When a pair made of a substitutional F impurity at the O site and a substitutional Mg impurity at the Ga site in beta-Ga2O3 (charge +1, spin 1/2, on the O site with 3 Ga at a mean 1.91 Å and the Ga site with 6 O at a mean 2.00 Å, about C1 symmetry, nucleus: Mg with 5 O at 1.96 to 2.13 Å and 1 F at 2.11 Å, part of the defect, 2.13 Å from the atom with the most spin) is calculated with r²SCAN on HSE06 geometries (remark: the isotropic part lacks core polarization), the A_iso(²⁵Mg) is 2.18 MHz and the axial component b of the ²⁵Mg hyperfine tensor (A∥ = A_iso + 2b) is -0.20 MHz.

When a pair made of a substitutional Mg impurity at the B site and a substitutional Si impurity at the B site in hexagonal BN (at the measured lattice, charge +1, spin 1/2, about C1 symmetry, nucleus: Mg with 4 N at 1.92 to 2.19 Å, part of the defect, 2.0 Å from the atom with the most spin) is calculated with PBEsol on HSE06 geometries (remark: the isotropic part lacks core polarization), the A_iso(²⁵Mg) is 5.54 MHz and the axial component b of the ²⁵Mg hyperfine tensor (A∥ = A_iso + 2b) is -0.73 MHz.

When a pair made of a substitutional Mg impurity at the Al site and a substitutional Mg impurity at the Al site in theta-Al2O3 (charge +1, spin 3/2, on the Al site with 4 O at a mean 1.77 Å and the Al site with 6 O at a mean 1.93 Å, about C1 symmetry, nucleus: Mg with 6 O at 1.96 to 2.12 Å, part of the defect, 2.06 Å from the atom with the most spin) is calculated with PBEsol on HSE06 geometries (remark: the isotropic part lacks core polarization), the A_iso(²⁵Mg) is 0.71 MHz and the axial component b of the ²⁵Mg hyperfine tensor (A∥ = A_iso + 2b) is -0.08 MHz.

When Ge on Mg's site in MgO (Fm-3m) (charge +1, spin 1/2, about Oh symmetry, nucleus: Mg with 6 O at 2.07 to 2.13 Å, 3.01 Å from the atom with the most spin, mean of 12 alike) is calculated with r²SCAN on HSE06 geometries (remark: this charge is never the stable one; the isotropic part lacks core polarization), the A_iso(²⁵Mg) is 0.41 MHz and the axial component b of the ²⁵Mg hyperfine tensor (A∥ = A_iso + 2b) is -0.08 MHz.

When Mg on Si's site next to vanadium (V, which isn't a vacancy) on Si's site in 4H-SiC (P63mc) (4H polytype, charge -2, spin 1/2, on the quasi-cubic site of Si and the quasi-cubic site of Si, about C1 symmetry, nucleus: Mg with 4 C at 2.08 to 2.11 Å, part of the defect, 3.04 Å from the atom with the most spin) is calculated with HSE06 (remark: the isotropic part lacks core polarization), the A_iso(²⁵Mg) is 0.98 MHz and the axial component b of the ²⁵Mg hyperfine tensor (A∥ = A_iso + 2b) is 0.26 MHz.